## monoclinic Y2IrSi2 (#12), (010)-oriented surface, 6.3-Å-thick slab
HISS results
calculated E_g: 0.0 eV

## monoclinic Sb6Se2Te7 (#8), 2D sheet, 2-layer stack
HSEsol results
calculated E_g: 0.7 eV

## Ca2Cu2Sn (C2/c), (010) surface, 11.2 Å film
r2SCAN results
calculated E_g: 0.0 eV

## InGa4BP6 (Cm)
HSEsol results
calculated E_g: 1.3 eV

## cubic RaPo (#225)
HSE06 results
calculated E_g: 2.2 eV

## rhombohedral CdAlSbS (#160), (11-20)-oriented surface, 6.4-Å-thick slab
HISS results
calculated E_g: 1.9 eV

## Ca2AlSi, slab cut parallel to the (010) plane, around 11 Å in thickness, indices relative to the ordered structure's axes
HSE06 results
calculated E_g: 0.0 eV

## Ca3STe2 (P-3m1), (11-20) surface, 8.6 Å film
LDA results
calculated E_g: 1.7 eV

## YCuOSe (P4/nmm), (100) surface, 7.7 Å film
HISS results
calculated E_g: 2.2 eV
experiment: bulk YCuOSe (P4/nmm): optical gap 2.58 eV (polycrystal, bulk)

## tetragonal Pt4Cu3Sn (#139)
HSE06 results
calculated E_g: 0.0 eV

## BaRhIn2, slab cut parallel to the (001) plane, ca. 8 Å thick, outermost indium exchanged for magnesium
r2SCAN results
calculated E_g: 0.0 eV

## ZrTi3N2 (Amm2)
r2SCAN+SOC results
calculated E_g: 0.0 eV

## VW2CN2 (P-6m2)
optB88-vdW results
calculated E_g: 0.0 eV

## tetragonal SrPd4Si2 (#136)
r2SCAN+SOC results
calculated E_g: 0.0 eV

## tetragonal Co2ZnAl3 (#123), (110)-oriented surface, 4.0-Å-thick slab
PBEsol results
calculated E_g: 0.0 eV

## HgGa2Se2 (C2/m)
GW (G₀W₀@r2SCAN) results
calculated E_g: 1.9 eV